cubic O3Y2, zinc atom occupying an yttrium lattice site (Zn_Y), charge -2, spin 1/2, on the Y site with 6 O at a mean 2.28 Å, about C1 symmetry, nucleus: Y with 6 O at 2.29 to 2.32 Å, 3.12 Å from the atom with the most spin by HSE06 hybrid DFT (remark: this charge is never the stable one; the isotropic part lacks core polarization) => ⁸⁹Y hyperfine A-tensor eigenvalue of smallest magnitude -24.7 MHz, ⁸⁹Y principal hyperfine coupling constant (intermediate in magnitude) -24.9 MHz, largest-magnitude principal value of the ⁸⁹Y hyperfine tensor -29.4 MHz
polar orthorhombic (Pca21) ZrO2 with Ga on 3.12% of the cation sites and V on 3.12% of the cation sites, stress-free, one quasi-random Zr30GaVO64 cell, uniform polarization reversal through the tetragonal structure by r2SCAN+rVV10 => transition-state volume per cation 33.95 Å³, calculated E_gap (at the transition state) 2.54 eV
gaseous GeBr2I2, name: dibromodiiodogermane by binary-encounter-Bethe (BEB) theory on G0W0 levels//ωB97X-D3(BJ) (remark: not checked against measurements) => electron-impact TICS at 100 eV 20.3 Å², electron-impact TICS at 200 eV 14.8 Å², electron-impact TICS at 500 eV 8.08 Å², electron-impact TICS at 1000 eV 4.76 Å²
In-Ga-Zn oxide (amorphous, 5:1:6 metal atomic ratio), Zn atom (neighbours O at 1.90, 1.93 and 1.94 Å; nearest metal In at 2.75 Å; 1.9 Å from the defect) at an O vacancy holding one H (charge 0; as H on metal; the missing O was bonded to 2 In and 2 Zn; nearest metals Zn at 1.9 Å, In at 2.0 Å, In at 2.0 Å, Zn at 2.3 Å and Zn at 3.1 Å) by r2SCAN meta-GGA (remark: a learned potential made the glass; it may ionize in a larger cell; this form is never the stable one in HSE06) => local s spin magnetization inside the PAW sphere 0.032 electrons, p component of the local spin magnetization in the PAW sphere 0.045 electrons, l = 2 spin population in the atom's PAW augmentation sphere 0.009 electrons
reaction Al(CH3)* → Al* + CH3* on Al-terminated Al3Ti(110) precovered with 5.7 Al(CH3) per nm², A = 1.4 nm² by rev-vdW-DF2 (remark: this method puts whole depositions too far uphill; the layer rearranges into a lower form than its reference; the layer has a lower arrangement that the search missed; the search may have missed a lower arrangement of the layer) => reaction energy for separately adsorbed reactants and products -0.02 eV
exchange reaction WO2(C2H5)Cl(g) + Zn(C2H5)2(g) → WO2(C2H5)2(g) + Zn(C2H5)Cl(g) by PW6B95-D3(BJ)//ωB97X-D3(BJ) (remark: not checked against measurements; DFT didn't confirm the whole path; the saddle lies below the separated products; part of the path wasn't followed, so the barrier may be higher) => 298 K enthalpy of the transition structure on the singlet PES relative to infinitely separated reactants -49.7 kJ mol⁻¹
HfNF* dissociation to HfN* + F* on HfN(100) (Hf/N termination) by rev-vdW-DF2 (remark: this method puts whole depositions too far uphill) => reaction energy for separately adsorbed reactants and products 0.40 eV
In2O3 in the amorphous phase, In atom (with a share of the trapped electrons; neighbours O at 2.14, 2.17, 2.24 and 2.24 Å; nearest metal In at 3.09 Å; 1.69 Å from the defect) at an O vacancy (charge 0; the missing O was bonded to 4 In; nearest metals In at 1.7 Å, In at 2.0 Å, In at 2.3 Å, In at 2.7 Å and In at 3.4 Å) by r2SCAN ΔSCF (remark: not checked against measurements; a learned potential made the glass) => XPS chemical shift ΔEb of the In 3d level relative to its mean in the defect-free film -0.18 eV
hydroxylated α-Al2O3(0001) with 15.3 bridging OH/nm², reaction O-SiMe3* + [AlMe2(OiPr)]2 → O-Al2Me3(OiPr)2* + SiMe4 (inhibitor's displacement; following O-H* + SiMe3(NMe2) → O-SiMe3* + HNMe2; the grafted Si is bonded to one O of the surface), surface supercell of 1.37 nm² by transition-state theory on HSE06-D3(BJ)//r2SCAN+rVV10 (remark: not checked against measurements) => lg(k/s⁻¹), adsorbed state → TS, at 100 °C -40.5, lg(k/s⁻¹), adsorbed state → TS, at 200 °C -29.3, lg(k/s⁻¹), adsorbed state → TS, at 300 °C -22.0, lg(k/s⁻¹), adsorbed state → TS, at 400 °C -16.9
wurtzite AlN doped with O (6.25% of anion sites), charge-compensated by cation vacancies (2.08% of cation sites), (0001) film at -2% biaxial strain, Al47N45O3 cell, uniform polarization reversal through the layered hexagonal structure by r2SCAN meta-GGA (remark: not checked against measurements) => transition-state energy for polarization switching, relative to the initial polar state 568.3 meV per formula unit, energy of the switched state relative to the initial state, with the dopant sites unchanged 0.0 meV per formula unit
antipolar Pbca ZrO2 co-doped with 6.25% La on the cation sublattice and 3.12% H on the anion sublattice, zero external stress, random alloy modelled by one Zr30La2O62H2 SQS by r2SCAN+rVV10 => mean net Bader charge of La 2.12 e, mean net Bader charge of Zr 2.68 e, mean net Bader charge of O -1.34 e, mean net Bader charge of H -0.63 e
Mn at the coincidence boundary between Mo (110) and Ti (0001), lowest-energy site, 1 solute per 1.05 nm², 15:14 coincidence of surface cells, 0.4° rotation, Ti strained 1.4% and -0.6% by r2SCAN meta-GGA (remark: an idealized interface, with no sites tried inside the Ti; the partner has distorted) => r_min(Mn–Ti) measured from the solute 2.40 Å, r_min(Mn–Mo) measured from the solute 2.58 Å, magnetic moment of the Mn solute (Hirshfeld) 1.07 μ_B, Voronoi volume of the Mn solute 14.0 Å³
an N vacancy near the interface of Si2N2O on Si(001), 0.4 Å into the amorphous Si2N2O from interface 1, at a site bonded to 3 Si by r2SCAN meta-GGA (remark: one site in one model; shallow levels aren't counted) => Fermi-level-independent charge state within the band gap of Si 1 e
Cl diffusion along the Σ3(112)[1-10] symmetric tilt GB in fcc Cu by DFT (PBEsol) (remark: the same calculation in r2SCAN missed its lab check; may depend on the cell's width) => Em of the Cl–vacancy complex on Cu sites, ∥ [1-10] 0.85 eV
ZnF2(110) + 1 ZnF2 unit, ligand transfer F* + SiHCl(CH3)2 → Cl* + SiHF(CH3)2, which hands Cl to the added Zn atom (originally bonded to 5 F), cell area 1.65 nm² by r2SCAN+rVV10 => zero-point energy correction to the activation barrier, relative to the adsorbed state -0.01 eV, ZPE correction to ETS (referenced to separated reactants) -0.01 eV, zero-point energy change upon adsorption prior to reaction 0 eV
gaseous HfC17H35NO5 in the saturated vapor over solid Hf2(C8H14NO2)2(OiPr)6 (C8H14NO2 has SMILES COCCN=C(C)C=C(C)[O-]), hypothetical molecular crystal isostructural with the Zr analogue, space group P-1, 1 f.u. per primitive cell by r2SCAN-D4//rev-vdW-DF2 (remark: the same calculation in rev-vdW-DF2 missed its lab check on differences between like compounds; melting and decomposition are ignored; this method overstates metal-organics' vapor pressures, on average over tenfold) => mole fraction in the saturated vapor at a total pressure of 1 Torr 0.86
freestanding (111)-oriented Hf0.5Zr0.5O2 thin film 8 cation layers thick, cut from the ferroelectric orthorhombic Pca2_1 phase, polarization along c, alternating Hf and Zr planes, 4 O per 45 Å² cell on each surface replaced by 2 F each by r2SCAN+rVV10 (remark: not checked against measurements; the k-mesh can miss a band edge) => ionization potential (IP) of the negative polar face 8.83 eV, Eea (negatively polarised face) 6.32 eV, calculated E_gap (counting any surface states) 2.51 eV
Si0.5Ge0.5(100)-(2×1), with one Cl on each dimer atom, one impact of a neutral 5 eV H atom, incident along the normal, on a line that passes 0.53 Å from Cl 2.0 Å above the top and 1.22 Å from Ge at the top, slab at 0 K, depths below the host's highest atom, negative above it by r2SCAN molecular dynamics (remark: one trajectory, not a mean) => increase in potential energy at t = 11.4 fs 0.17 eV, increase in potential energy at t = 13.5 fs 0.11 eV, increase in potential energy at t = 17.7 fs 0.25 eV, increase in potential energy at t = 19.8 fs 0.19 eV, increase in potential energy at t = 21.9 fs 0.07 eV, increase in potential energy at t = 26.1 fs -0.01 eV
Rh (Fm-3m), Y migration by the vacancy mechanism, on Rh's site, paired with a vacancy of Rh by r2SCAN meta-GGA (remark: not checked against measurements) => barrier to long-range 3D migration 1.80 eV, highest saddle-point energy for solute jumps, relative to the most stable solute–vacancy pair 0.45 eV, solute–vacancy binding energy (positive = attractive) 0.50 eV
In-Ga-Zn oxide (amorphous, 1:3:6 metal atomic ratio), Zn atom (with a share of the trapped electrons; neighbours O at 1.95, 1.98 and 2.13 Å; nearest metal Zn at 2.42 Å; 4.72 Å from the defect) at interstitial H (charge -1; as a hydroxyl; nearest metals Zn at 2.6 Å, Zn at 2.7 Å, Zn at 2.9 Å, Ga at 3.0 Å and In at 3.2 Å) by r2SCAN meta-GGA (remark: such values missed their lab check; a learned potential made the glass; it may ionize in a larger cell; metals trap two of the electrons, and in HSE06 such forms are almost never as stable as charge +1) => ⁶⁷Zn quadrupolar coupling constant C_Q 24.2 MHz, electric field gradient asymmetry parameter 0.38
Si (Fd-3m), W on Si's site at the Lomer edge dislocation, Burgers vector 1/2⟨110⟩, line along ⟨110⟩, glide plane (001), core structure: 5/7 ring, one defect per 15.4 Å of line by r2SCAN meta-GGA (remark: the crystal between the cell's cores is strongly sheared) => distance between tungsten and its closest atom in the bulk, charge 0 2.44 Å, Löwdin atomic charge on W in the bulk (q = 0) 0.45 e, m_Hirshfeld(W) in the bulk, q = 0 1.46 μ_B, bulk defect relaxation volume (q = 0) 6.2 Å³
gaseous La(NH2)(NEtMe)2, name: amidobis(ethylmethylamido)lanthanum by ωB97M-V without VV10//ωB97X-D3(BJ) (remark: not checked against measurements) => mean static electronic polarizability volume α′ 23.3 Å³
rock-salt-structured CaO with Ca-site Ba substitution (2 in 16 f.u.), one quasi-random cell, stress-free, space group Fmmm, pseudocubic axes a ≤ b ≤ c by PBEsol on r2SCAN+rVV10 geometries (remark: not checked against measurements) => mean Z*aa(Ba) 2.81 e, bb component of the Born effective charge tensor averaged over Ba sites 2.81 e, mean Ba Born charge Z* parallel to the c axis 2.77 e, mean Z*aa(Ca) 2.37 e, bb component of the Born effective charge tensor averaged over Ca sites 2.37 e, mean Ca Born charge Z* parallel to the c axis 2.37 e
clean Pt(111) surface, Br atom (bonded to 3 Pt of the surface) of reacted HBr (split into Br (on Pt) and H (on Pt)), at a coverage of 0.94/nm² by PBEsol ΔSCF on r2SCAN+rVV10 geometries (remark: other products may be lower) => Br 3d5/2 binding energy (referenced to the Fermi level, calibrated to one measured line) 69.07 eV
SiO2(101) (α-cristobalite, 4.9 single silanols/nm²), band of the O-H stretch of OH bonded to Hf and Zr (one mode per cell) at the reacting site after the step Zr-O-H* + HfCl4 → Zr-O-HfCl3* + HCl (earlier: ZrCl4 binds at O-H and loses Cl as HCl, then H2O replaces the grafted group's Cl with OH, releasing HCl (three times)), simulation cell of 1.6 nm² by rev-vdW-DF2 (remark: not checked against measurements; the product may have lower forms) => IR band intensity per simulation cell (electric field along the surface normal) 0.8 km/mol
amorphous In-Zn-O with In:Zn = 5:1, In atom (bonded to 5 O at 2.08 to 2.15 Å), no defects, quench #4 by r2SCAN meta-GGA (remark: such values missed their lab check, which had only other elements; a learned potential made the glass) => indium-115 quadrupolar coupling C_Q 198 MHz, electric field gradient asymmetry parameter 0.35
gaseous Mo(PhEt)2, name: bis(ethylbenzene)molybdenum by binary-encounter-Bethe (BEB) theory on G0W0 levels//ωB97X-D3(BJ) (remark: not checked against measurements) => Maxwellian electron-impact ionization rate coefficient at Te = 2 eV 6.9e-15 m³/s, Maxwellian electron-impact ionization rate coefficient at Te = 3 eV 2.8e-14 m³/s, Maxwellian electron-impact ionization rate coefficient at Te = 5 eV 1.1e-13 m³/s, Maxwellian electron-impact ionization rate coefficient at Te = 10 eV 4.4e-13 m³/s
rhombohedral AlLaO3, nitrogen atom occupying an oxygen lattice site (N_O), spin magnetic moments of 1 and 0 μB in charge states 0 and -1, respectively by r2SCAN meta-GGA => generalised configuration coordinate offset ΔQ between the 0 and -1 charge states 2.41 amu^½ Å, largest shift in atomic position between the relaxed 0 and -1 charge states 0.11 Å
amorphous In-Zn-O with In:Zn = 2:1, In atom (bonded to 6 O at 2.04 to 2.35 Å), no defects, quench #6 by HSE06 on r2SCAN geometries (remark: such values missed their lab check, which had only other elements; a learned potential made the glass) => indium-115 quadrupolar coupling C_Q -347 MHz
In-Ga-Zn oxide (amorphous, 1:4:1 metal atomic ratio), O atom (bonded to 1 In, 1 Ga and 1 Zn; 1.98 Å from the defect) at interstitial H (charge -1; as a hydroxyl; nearest metals Ga at 2.4 Å, Ga at 2.6 Å, Zn at 2.7 Å, Ga at 2.8 Å and In at 3.0 Å) by r2SCAN meta-GGA (remark: such values missed their lab check; a learned potential made the glass; it may ionize in a larger cell; metals trap two of the electrons, and in HSE06 such forms are almost never as stable as charge +1) => C_Q(¹⁷O) 4.05 MHz, electric field gradient asymmetry parameter 0.44
gaseous Nb(O)Et3, name: triethyloxoniobium by G0W0@ωB97X-D3(BJ)//ωB97X-D3(BJ) (remark: not checked against measurements) => vertical ionization energy from occupied level 13 (counted from the HOMO, degenerate levels as one) 23.9 eV, vertical ionization energy from occupied level 14 (counted from the HOMO, degenerate levels as one) 26.3 eV
clean InN(10-10) surface, reaction N2H4(g) → NH2* + NH2* (dissociative adsorption; NH2 goes to the N atom and NH2 to the In atom) at two top atoms that face each other across a trough (bare In and bare N), surface supercell of 1.61 nm² by transition-state theory on HSE06-D3(BJ)//r2SCAN+rVV10 (remark: r2SCAN+rVV10 missed its lab check on barriers; a barrierless path may exist) => common logarithm of the barrier-crossing frequency per free site, in s⁻¹, from the gas at 1 Torr and 550 °C -1.0, common logarithm of the barrier-crossing frequency per free site, in s⁻¹, from the gas at 1 Torr and 700 °C -0.4, lg(k/s⁻¹), adsorbed state → TS, at 400 °C -2.7, lg(k/s⁻¹), adsorbed state → TS, at 550 °C 0.5, lg(k/s⁻¹), adsorbed state → TS, at 700 °C 2.7